{"formula": "monoclinic CoTaTe₂", "sg": "P2₁/c", "xc": "r2SCAN+rVV10", "elastic shear modulus [GPa]": 20, "Young's modulus E [GPa]": 51}
{"formula": "hexagonal TbZn₃P₃", "sg": "P6₃/mmc", "xc": "DFT-r2SCAN", "lowest energy change on exchanging the positions of two dissimilar atoms [eV]": 2.09}
{"formula": "trigonal GaAlN₂", "sg": "P3m1", "xc": "derived from HSE06, and from the study of doping limits (r2SCAN, against HSE06's band edges)", "width of the Fermi-level window between the doping limits [eV]": 4.41}
{"formula": "cubic NaRh₂Sb", "sg": "Fm3̄m", "xc": "r2SCAN+rVV10", "E_f [eV per atom]": -0.28}
{"formula": "triclinic CaCd₁₅Be₈O₂₄", "sg": "P1", "xc": "r2SCANh", "theoretical VBM–CBM gap [eV]": 2.07}
{"formula": "rhombohedral Cu₃Mg₂SbO₆", "sg": "R3̄c", "xc": "DFT-HSE06", "V/N [Å^3/atom]": 11.9}
{"formula": "monoclinic Y₂ZrO₅", "sg": "P2₁/c", "xc": "DFT-HSE06", "theoretical minimum direct band gap [eV]": 5.53}
{"formula": "SrSmAlO4", "sg": "I4mm", "xc": "DFT-r2SCAN", "elastic shear modulus [GPa]": 104, "Young's modulus E [GPa]": 259}
{"formula": "tetragonal Zn₂GeSiSb₄", "sg": "I4̄", "xc": "DFT-r2SCAN", "compression modulus [GPa]": 55}
{"formula": "orthorhombic DyNiSi₂", "sg": "Cmcm", "xc": "DFT-r2SCAN", "V/N [Å^3/atom]": 16.0}
{"formula": "rhombohedral GeVO₂", "sg": "R3̄m", "xc": "DFT-r2SCAN", "elongation of the crystal's equilibrium form": 1, "Wulff shape flatness": 1.72, "fraction of the Wulff shape covered by the predominant {hkl} family [%]": 37, "weighted surface energy γ̄ (Wulff shape) [J/m2]": 0.64, "nanoparticle formation energy (size 5 nm) [eV per atom]": -1.761, "particle sphericity from the Wulff construction": 0.89}
{"formula": "monoclinic Rb₂Ti₂O₅ (rubidium dititanate)", "sg": "C2/m", "xc": "r2SCAN+U", "magnetization M [μB per atom]": 0.00}
{"formula": "trigonal BiZr₂O₂", "sg": "P3̄m1", "xc": "r2SCAN+rVV10", "magnetization M [μB per atom]": 0.00}
{"formula": "(010)-oriented orthorhombic TiMoTc surface", "sg": "Cmcm", "xc": "r2SCAN+rVV10", "workfunction [eV]": 4.73}
{"formula": "hexagonal In₃GaN₄", "sg": "P6₃mc", "xc": "the study of doping limits (r2SCAN, against HSE06's band edges)", "n-type doping limit below the conduction band minimum [eV]": -2.53, "E_pin(p-type) − E_VBM [eV]": 0.23, "larger of the n-type and p-type doping limits [eV]": 0.23}
{"formula": "hexagonal ZrNi₂Zn₃", "sg": "P6/mmm", "xc": "DFT-r2SCAN", "theoretical VBM–CBM gap [eV]": 0.00}
{"formula": "SrSi4O9", "sg": "P321", "case": "(10-10) surface", "xc": "DFT-r2SCAN", "specific surface energy [J/m2]": 1.35}
{"formula": "(201̄)-oriented monoclinic Nb₂PtTe₆ surface", "sg": "C2/m", "xc": "r2SCAN+rVV10", "specific surface energy [J/m2]": 0.20}
{"formula": "(0001)-oriented trigonal Ta₂NiS₄ surface", "sg": "P3̄m1", "xc": "r2SCAN+rVV10", "workfunction [eV]": 5.77}
{"formula": "sinhalite (MgAlBO₄)", "case": "ion: Cu, by: interstitial, directions: 1", "xc": "r2SCAN (on a learned potential's structures, which DFT didn't relax again where its forces were small, with any size correction from that potential's own relaxations)", "migration energy Em of Cu_i along the easiest route [eV]": 0.56}
{"formula": "(110)-oriented cubic LiIrIn₂ surface", "sg": "Fm3̄m", "xc": "DFT-r2SCAN", "specific surface energy [J/m2]": 0.98}
{"formula": "Y2Pt4Ga3", "sg": "Cmce", "case": "(010) surface, another cut", "xc": "DFT-r2SCAN", "specific surface energy [J/m2]": 1.41}
{"formula": "orthorhombic Ti₅Co", "sg": "Cmcm", "xc": "DFT-r2SCAN", "elastic shear modulus [GPa]": 48, "Young's modulus E [GPa]": 129}
{"formula": "Sm3Cu4Sn4", "sg": "Immm", "xc": "DFT-r2SCAN", "remark": "4f moments left out", "magnetization M [μB per atom]": 0.00}